Ca₃Ga₃PtSn₂ [P31m], zinc at the tin position (Zn_Sn), 1/6 substitution; DFT-HSE06; electronic DOS in a window of about ±0.4 eV centered on the Fermi energy: 0.297 states/eV per atom
AsCNbTi [P6̄m2], phosphorus at the arsenic position (P_As) (next to 6 Ti), 1/8 substitution; DFT-PBEsol; substitution energy E_sub: -0.4 eV
BiInO₃ [R3c], thallium at the indium position (Tl_In), 1/8 substitution; DFT-HSE06; substitution energy E_sub: 2.7 eV
AuGaZr₄ [P4/mcc], neutral gallium self-interstitial (Gaᵢ), 24-atom supercell, referenced to the pure elements; DFT (LDA) (remark: doubtful: it includes the strain energy of another functional's geometry); E_form: 0.4 eV
Co₂CrFe [I4̄m2], (100) slab, 6.9 Å thick; DFT-PBEsol (remark: doubtful); work function Φ: 4.6 eV
Al₄O₇Sr [C2/c], tantalum at the aluminum position (Ta_Al) (site 2 of 2), 1/8 substitution; MACE-MPA-0 (machine-learned potential); substitution energy E_sub: 3.8 eV
BaMo₃Se₃ [P6₃/m], (0001) slab, 11.2 Å thick; DFT-PBEsol; theoretical E_gap: 0.0 eV
Bi₂CaSn₂ [Cmcm], (001) slab, 6.9 Å thick; DFT-PBEsol; γ_surf: 0.6 J m⁻²
Ge₄Mo₃Si₄Ta [Pm], neutral carbon in an interstitial position (Cᵢ), simulation box of 24 atoms; LAK; electronic DOS in a window of about ±0.4 eV centered on the Fermi energy: 0.145 states/eV per atom
Mo₂P₃ [P6̄m2], neutral molybdenum-site vacancy (V_Mo), P-rich limit, 35-atom supercell; DFT (LDA) (remark: doubtful: it includes the strain energy of another functional's geometry); E_form: 2.5 eV
Mg3Cu8In [Cm], Mn substituting for Cu (site 1 of 4), 1 in 24; PET-OMat-S (machine-learned potential); substitution energy E_sub: 0.5 eV
Rh₃Sn [Fmmm]; LDA (VWN); theoretical E_gap: 0.0 eV
Ni₂O₇V₂ [C2/c]; DFT-r2SCAN (remark: not the ground state); hole effective mass mh* harmonically averaged over directions: 3.000 m_e; Voigt–Reuss–Hill shear modulus: 35.07 GPa; E_Hill: 93.87 GPa; maximum local spin moment: 1.636 Bohr magnetons; Hill-averaged Poisson ratio: 0.338; polycrystalline longitudinal elastic wave velocity vl: 6.119 km s⁻¹
Al₅Ni₄Ru [C2/m], (100) slab, 11.8 Å thick; WC; electronic DOS in a window of about ±0.2 eV centered on the Fermi energy: 0.437 states/eV per atom
beta-MgMoO4 [C2/m]; DFT-HSE06 (remark: doubtful: it includes the strain energy of another functional's geometry); formation energy from the elements: -2.4 eV per atom [measured: formation enthalpy = -329.9 kcal/mol (298 K)]
O1-NiO2 [P-3m1], Be substituting for O, 1 in 18; HSE06+D3; unit-cell edge length a: 2.776 Å; unit-cell edge length c: 4.542 Å; mean dopant–neighbour distance over the 3 closest atoms: 1.573 Å; relative change in volume per atom: 0.981 %
CaLa₂Mg [P4/mmm], (110) slab, 8.5 Å thick; DFT-r2SCAN; γ_surf: 0.7 J m⁻²
PPdSr [P6₃/mmc], (112̄0) slab, 8.2 Å thick; DFT-r2SCAN; work function Φ: 3.5 eV
Al₄ScY₃ [P4/mmm], (110) slab, 4.9 Å thick; DFT-HSE06 (remark: doubtful: it includes the strain energy of another functional's geometry); γ_surf: 1.1 J m⁻²
Ba3ZrFe2O9 [P-3m1], Ca substituting for Ba (site 2 of 2), 1 in 9; WC (remark: doubtful: the cells may differ in a second way, such as a distortion that only some of them made, so their differences needn't come from the stated change); maximum local spin moment: 3.735 Bohr magnetons
AgLa₂Sr [P4mm]; r2SCAN+D3(BJ)-ATM+SOC; formation energy from the elements: -0.1 eV per atom
La2Ni3GaGe4 [P-4m2], neutral Ge interstitial, 30-atom cell; DFT-r2SCAN; maximum host-atom displacement: 0.808 Å
Ag₄Cu₂FePd₂ [Cm]; DFT-PBEsol; mean Pd–neighbor distance (12 nearest neighbors): 2.760 Å; mean Ag–neighbor distance (12 nearest neighbors): 2.767 Å
CdK₂O₄Pb [P2/m]; r2SCAN+D3(BJ) (remark: doubtful: it includes the strain energy of another functional's geometry); formation energy from the elements: -1.4 eV per atom